First-principles data

Calculations on Hg$_{2}$STe$_{2}$Zn (space group I$\bar{4}$m2) with PET-OMAD-S+D3(BJ) (machine-learned potential) yield an elastic constant C44 of 19.98 GPa, a Poisson's ratio (Hill average) of 0.375, a longitudinal speed of sound in a polycrystal of 3.149 km/s, a transverse speed of sound in a polycrystal of 1.410 km/s and an elastic Debye temperature of 155.7 K.
With MACE-MPA-0 (machine-learned potential), we obtain for CaInZn (space group P$\bar{6}$2m) an elastic constant C44 of 28.24 GPa, a Poisson's ratio (Hill average) of 0.264, a longitudinal speed of sound in a polycrystal of 3.544 km/s, a transverse speed of sound in a polycrystal of 2.007 km/s and an elastic Debye temperature of 229.1 K.
Calculations on BiCaCu (space group P4/nmm) with SevenNet-l3i5 (machine-learned potential) yield an elastic constant C44 of 1.10 GPa, a Poisson's ratio (Hill average) of 0.414, a longitudinal speed of sound in a polycrystal of 2.423 km/s, a transverse speed of sound in a polycrystal of 0.926 km/s and an elastic Debye temperature of 106.4 K.
With PET-OMat-S (machine-learned potential), we obtain for Al$_{12}$CuNi (space group R$\bar{3}$) an elastic constant C44 of 32.53 GPa, a highest zone-centre vibration of the computed cell of 353.4 cm⁻¹, an energy of mixing from NiAl6 and CuAl6 in the R-3 structure of 2.313 meV/atom, a Poisson's ratio (Hill average) of 0.361, a longitudinal speed of sound in a polycrystal of 6.089 km/s and a transverse speed of sound in a polycrystal of 2.837 km/s.
Calculations on Cu$_{2}$IrRu$_{3}$ (space group P$\bar{3}$m1) with MACE-MPA-0 (machine-learned potential) yield an elastic constant C44 of 90.81 GPa, a highest zone-centre vibration of the computed cell of 214.7 cm⁻¹, a Poisson's ratio (Hill average) of 0.288, a longitudinal speed of sound in a polycrystal of 5.598 km/s, a transverse speed of sound in a polycrystal of 3.054 km/s and an elastic Debye temperature of 424.8 K.
Calculations on AlFe$_{2}$ (space group I4$_{1}$/amd) with PET-OMat-S (machine-learned potential) (remark: doubtful: the cell is unstable against strain in DFT) yield an elastic constant C44 of 103.6 GPa and a Poisson's ratio (Hill average) of 0.367.
Calculations on Li3Ba3SbBi2 (space group P-62m) with MACE-MPA-0 (machine-learned potential) yield an elastic constant C44 of 22.52 GPa, a highest zone-centre vibration of the computed cell of 239.8 cm⁻¹, a Poisson's ratio (Hill average) of 0.238, a longitudinal speed of sound in a polycrystal of 2.941 km/s, a transverse speed of sound in a polycrystal of 1.724 km/s and an elastic Debye temperature of 176.7 K.
Calculations on FeCoScGe<sub>2</sub> (space group I-4m2) with SevenNet-l3i5 (machine-learned potential) yield an elastic constant C44 of 42.88 GPa, a Poisson's ratio (Hill average) of 0.379, a longitudinal speed of sound in a polycrystal of 5.034 km/s, a transverse speed of sound in a polycrystal of 2.226 km/s and an elastic Debye temperature of 303.8 K.
With PBEsol, we obtain for AuCaLaPd (space group F$\bar{4}$3m) an elastic constant C44 of 23.79 GPa, a Poisson's ratio (Hill average) of 0.350, a longitudinal speed of sound in a polycrystal of 3.468 km/s, a transverse speed of sound in a polycrystal of 1.667 km/s and an elastic Debye temperature of 195.1 K.
Calculations on CoIn$_{2}$Zr$_{6}$ (space group P$\bar{6}$2m) with MACE-MPA-0 (machine-learned potential) yield an elastic constant C44 of 50.83 GPa and a Poisson's ratio (Hill average) of 0.320.
With PET-OMat-S (machine-learned potential), we obtain for Y4IrAg3 (space group P4/mmm) an elastic constant C44 of 34.93 GPa and a Poisson's ratio (Hill average) of 0.370.
Calculations on In$_{3}$Mg$_{3}$NiRh$_{2}$ (space group P$\bar{6}$2m) with SevenNet-l3i5 (machine-learned potential) yield an elastic constant C44 of 24.45 GPa, a Poisson's ratio (Hill average) of 0.394, a longitudinal speed of sound in a polycrystal of 4.139 km/s, a transverse speed of sound in a polycrystal of 1.729 km/s and an elastic Debye temperature of 221.6 K.
Calculations on Co$_{2}$Fe$_{2}$Pd (space group I4/mmm) with EAM (force field) yield an elastic constant C44 of 113.0 GPa, a Poisson's ratio (Hill average) of 0.355, a longitudinal speed of sound in a polycrystal of 5.276 km/s, a transverse speed of sound in a polycrystal of 2.499 km/s and an elastic Debye temperature of 365.8 K.
Calculations on AlVW (space group P3m1) with MACE-MPA-0 (machine-learned potential) yield an elastic constant C44 of 59.58 GPa, a Poisson's ratio (Hill average) of 0.341, a longitudinal speed of sound in a polycrystal of 5.705 km/s, a transverse speed of sound in a polycrystal of 2.801 km/s and an elastic Debye temperature of 382.4 K.
Calculations on GaRu$_{2}$Sc$_{3}$ (space group P4/mmm) with PET-OMAD-S (machine-learned potential) yield an elastic constant C44 of 55.22 GPa, a Poisson's ratio (Hill average) of 0.283, a longitudinal speed of sound in a polycrystal of 5.378 km/s, a transverse speed of sound in a polycrystal of 2.957 km/s and an elastic Debye temperature of 384.2 K.
With PET-OMat-S (machine-learned potential), we obtain for Mg$_{2}$Rh$_{2}$Zn (space group P4/mbm) an elastic constant C44 of 45.60 GPa, a Poisson's ratio (Hill average) of 0.312, a longitudinal speed of sound in a polycrystal of 4.899 km/s, a transverse speed of sound in a polycrystal of 2.559 km/s and an elastic Debye temperature of 334.4 K.
With PET-MAD-S 1.6 (machine-learned potential), we obtain for BaF$_{12}$Sn$_{2}$Sr (space group R$\bar{3}$m) an elastic constant C44 of 17.74 GPa, a highest zone-centre vibration of the computed cell of 589.9 cm⁻¹, a Poisson's ratio (Hill average) of 0.345, a longitudinal speed of sound in a polycrystal of 4.179 km/s, a transverse speed of sound in a polycrystal of 2.031 km/s and an elastic Debye temperature of 279.1 K.
Calculations on Ca$_{2}$CuSb (space group I4/mmm) with optB88-vdW yield an elastic constant C44 of 26.71 GPa, a Poisson's ratio (Hill average) of 0.234, a longitudinal speed of sound in a polycrystal of 4.412 km/s, a transverse speed of sound in a polycrystal of 2.600 km/s and an elastic Debye temperature of 291.6 K.
Calculations on Al$_{4}$Mn$_{5}$Ta (space group P4/mmm) with MACE-MPA-0 (machine-learned potential) yield an elastic constant C44 of 105.9 GPa, a Poisson's ratio (Hill average) of 0.287, a longitudinal speed of sound in a polycrystal of 5.574 km/s, a transverse speed of sound in a polycrystal of 3.045 km/s and an elastic Debye temperature of 425.7 K.
Calculations on AuCu$_{2}$Hf$_{3}$Zn$_{3}$ (space group P$\bar{6}$2m) with MACE-MPA-0 (machine-learned potential) (remark: doubtful: it relaxed to a cell whose proportions differ from the given one's by over 8%) yield an elastic constant C44 of 60.52 GPa, a Poisson's ratio (Hill average) of 0.356, a longitudinal speed of sound in a polycrystal of 3.891 km/s, a transverse speed of sound in a polycrystal of 1.841 km/s and an elastic Debye temperature of 241.0 K.
With PET-OMat-S (machine-learned potential), we obtain for Al$_{5}$AuRu$_{4}$ (space group P4/mmm) an elastic constant C44 of 88.71 GPa, a Poisson's ratio (Hill average) of 0.285, a longitudinal speed of sound in a polycrystal of 5.786 km/s, a transverse speed of sound in a polycrystal of 3.171 km/s and an elastic Debye temperature of 436.2 K.
Calculations on MoNi$_{3}$ (space group P6$_{3}$/mmc) with SevenNet-l3i5 (machine-learned potential) yield an elastic constant C44 of 42.93 GPa, a Poisson's ratio (Hill average) of 0.417, a longitudinal speed of sound in a polycrystal of 5.431 km/s, a transverse speed of sound in a polycrystal of 2.047 km/s and an elastic Debye temperature of 303.0 K.
Calculations on Ga$_{2}$RuY$_{6}$ (space group P$\bar{6}$2m) with SevenNet-l3i5 (machine-learned potential) yield an elastic constant C44 of 16.64 GPa, a Poisson's ratio (Hill average) of 0.402, a longitudinal speed of sound in a polycrystal of 3.859 km/s, a transverse speed of sound in a polycrystal of 1.562 km/s and an elastic Debye temperature of 177.7 K.
Calculations on CsIF (space group I4/mmm) with SevenNet-l3i5+D3(BJ) (machine-learned potential) yield an elastic constant C44 of 3.59 GPa, a Poisson's ratio (Hill average) of 0.344, a longitudinal speed of sound in a polycrystal of 2.329 km/s, a transverse speed of sound in a polycrystal of 1.137 km/s and an elastic Debye temperature of 117.0 K.
Calculations on Zr2Ge (space group I4/mmm) with PET-OMat-S (machine-learned potential) yield an elastic constant C44 of 68.29 GPa and a Poisson's ratio (Hill average) of 0.291.
With PET-OMat-S (machine-learned potential), we obtain for Al$_{3}$Hf$_{3}$IrSi$_{2}$ (space group P$\bar{6}$2m) an elastic constant C44 of 92.65 GPa, a Poisson's ratio (Hill average) of 0.299, a longitudinal speed of sound in a polycrystal of 4.942 km/s, a transverse speed of sound in a polycrystal of 2.647 km/s and an elastic Debye temperature of 343.6 K.
With PET-OMat-S (machine-learned potential), we obtain for BaInRh$_{2}$ (space group R$\bar{3}$m) an elastic constant C44 of 9.66 GPa, a Poisson's ratio (Hill average) of 0.332, a longitudinal speed of sound in a polycrystal of 3.534 km/s, a transverse speed of sound in a polycrystal of 1.771 km/s and an elastic Debye temperature of 197.8 K.
Calculations on Fe$_{2}$NbTi$_{3}$ (space group P4/mmm) with MACE-MPA-0 (machine-learned potential) yield an elastic constant C44 of 68.41 GPa, a Poisson's ratio (Hill average) of 0.357, a longitudinal speed of sound in a polycrystal of 5.965 km/s, a transverse speed of sound in a polycrystal of 2.810 km/s and an elastic Debye temperature of 385.8 K.
Calculations on Fe$_{3}$RuY$_{2}$ (space group P6$_{3}$/mmc) with r2SCAN (remark: doubtful) yield an elastic constant C44 of 36.08 GPa, a Poisson's ratio (Hill average) of 0.332, a longitudinal speed of sound in a polycrystal of 4.790 km/s, a transverse speed of sound in a polycrystal of 2.401 km/s and an elastic Debye temperature of 311.1 K.
Calculations on FeGa$_{3}$Mg$_{2}$ (space group P6$_{3}$/mmc) with r2SCAN (remark: doubtful) yield an elastic constant C44 of 39.86 GPa, a Poisson's ratio (Hill average) of 0.305, a longitudinal speed of sound in a polycrystal of 4.753 km/s, a transverse speed of sound in a polycrystal of 2.515 km/s and an elastic Debye temperature of 329.8 K.
Calculations on Cu$_{2}$RhTi (space group I4/mmm) with MACE-MPA-0 (machine-learned potential) yield an elastic constant C44 of 116.8 GPa and a Poisson's ratio (Hill average) of 0.335.
Calculations on NiAs-type MgTe (space group P63/mmc) with r2SCAN yield an elastic constant C44 of 19.66 GPa, a Poisson's ratio (Hill average) of 0.293, a longitudinal speed of sound in a polycrystal of 4.146 km/s, a transverse speed of sound in a polycrystal of 2.244 km/s and an elastic Debye temperature of 250.6 K.